Crystal & Space group & Method & Calculated smallest direct gap [eV] \\
\hline
BaPtTe₆ & P-1 & r²SCAN & 0.581 \\